{"compound": "a-InGaZnO (In:Ga:Zn = 2:1:2)", "system": "In atom (bonded to 6 O at 2.08 to 2.34 Å), defect-free, quenched sample 2", "method": "HSE06 on r2SCAN geometries", "remark": "such values missed their lab check, which had only other elements; a learned potential made the glass", "QCC C_Q for In-115 [MHz]": 214}